First-principles data

| Formula | Symmetry | System | Method | Electron affinity [eV] |
|---|---|---|---|---|
| ScAgTe₂O₈(010) slab | Cmmm, No. 65 | 10.7 Å thick film | mBEEF | 5.97 |
| Pb₅S₂SeTe₂(010) slab | Imm2, No. 44 | 6.2 Å thick film | revTPSS | 3.05 |
| Na₂LiCoH₆(110) slab | Fm3̄m, No. 225 | 9.9 Å thick film | PBEsol | 2.71 |
| SrCa5Se6 | C2/m | (010) surface, 6.3 Å film | HISS | 2.58 |